With r²SCAN+rVV10, we obtain for the silicon (110) surface, fully hydrogen-terminated with one H per top Si atom, after adsorbing 1.6 HCl per nm² (1.25 nm² supercell) (remark: a rebuilt layer, which a real surface needn't reach; from a provisional projection) an initial mean ICOHP of intact Si–Si backbonds, surface Si later bonded to 1 added H of -5.56 eV and a final-state average ICOHP of the unbroken back bonds to Si of surface Si atoms having 1 added H neighbours of -5.61 eV.
Calculations on the initially clean, siloxane-terminated α-quartz SiO2(0001) surface after adsorption of 7.0 HBr molecules per nm² (1.44 nm² supercell) with r²SCAN+rVV10 (remark: a rebuilt layer, which a real surface needn't reach; from a provisional projection) yield a ⟨ICOHP⟩ of intact O–Si back bonds, before modification, surface O sites taking up 1 added H of -9.05 eV and a mean ICOHP of the intact O–Si back bonds after modification, for surface O bonded to 1 added H of -9.13 eV.